1. Zn substituting for Ni at the Σ3 (112)[1-10] symmetric tilt grain boundary in CsCl-type NiAl, one solute atom per 0.80 nm²: RPBE (remark: not checked against measurements) Rice-Wang change in the work of separation per solute atom (negative if embrittling) (solute at its most stable site on either fracture surface) -0.86 eV
2. hydroxylated (1̄11) surface of monoclinic HfO₂ with 2.3 terminal and 2.3 bridging OH groups per nm², surface O atom (bonded to H and Hf, and to Si of the adsorbate; 0.3 Å above the adsorbate-free surface's top heavy atom) beside intact adsorbed SiCl4, coverage 0.76 per nm²: r2SCAN+rVV10 (remark: at best metastable, as a reacted form is lower) bond length O-H 0.98 Å, bond length O-Hf 2.32 Å, bond length O-Si (to the adsorbate) 1.70 Å
3. a-InGaZnO₄, O atom (neighbours Ga at 1.85 Å (which has 4 O), Ga at 1.90 Å (3 O), Zn at 2.27 Å (5 O), In at 2.36 Å (5 O); 2.69 Å from the defect) at an O vacancy (charge +1; the missing O was bonded to 2 In and 1 Ga; nearest metals Ga at 1.9 Å, In at 2.1 Å, In at 3.0 Å, Ga at 3.7 Å and Ga at 3.7 Å): LAK on r2SCAN geometries (remark: not checked against measurements; a learned potential made the glass; it may ionize in a larger cell; this form is never the stable one in HSE06) isotropic ¹⁷O hyperfine coupling -130 MHz, principal ¹⁷O hyperfine value (smallest in size) -116 MHz, principal ¹⁷O hyperfine value (middle in size) -117 MHz, principal ¹⁷O hyperfine value (largest in size) -156 MHz
4. gaseous V(NMe2), name: (dimethylamido)vanadium: ωB97M-V//ωB97X-D3(BJ) V 4s share of the extra electron's orbital in the relaxed anion 75 %, share of the extra electron's orbital in the relaxed anion that lies outside the free atoms' occupied shells 19 %, root-mean-square radius of the extra electron's orbital in the relaxed anion 2.7 Å
5. the aqueous oxidation of the Si-Sb bond of SiH2(OH)-SbH2 (a cluster model of antimony-doped silicon) by peracetic acid, 3 further explicit waters, etchant at 1 mol/L, multistep oxidation: PBE0-D3(BJ)/SMD//B3LYP-D4 (remark: this method missed its lab check; B3LYP-D4 and ωB97M-V disagree, so the saddle may be misplaced) Gibbs energy barrier at 25 °C (largest rise from the reactants or any minimum reached first) 81.2 kJ/mol, log10 of the Eyring rate per bond in s⁻¹ (25 °C, 1 mol/L of etchant) -1.4
6. a free-standing (100) film of 6 cation layers cut from θ (C2/m) Al2O3, indexed on a 11.8 × 2.9 × 5.6 Å cell, 2×1 cell, with 3 H2O taken up on each face per 33 Å² cell: r2SCAN+rVV10 (remark: the same calculation in HSE06 missed its lab check; some molecules are loosely bound and turn easily; sensitive to the arrangement of H; the k-mesh can miss a band edge) ionisation energy (from the bulk band edge, mean of both faces) 5.48 eV
7. α-cristobalite SiO₂(101) (4.9 single silanols/nm²), ordered monolayer of the silanetriol C12H25F3O3Si (O-H* + R-Si(OH)3 → O-Si(OH)2R* + H2O, R = 12,12,12-trifluorododecyl): BEEF-vdW on rev-vdW-DF2 geometries (remark: not checked against measurements; the silanes aren't cross-linked; a small difference, which magnifies errors) reaction energy per added molecule (on going from 2.45 to 4.90 per nm², negative if favourable) -0.8 eV
8. the (307)[010] symmetric tilt grain boundary in C11b WSi2: r2SCAN radius of the largest interstitial hole, to the nearest nucleus 2.10 Å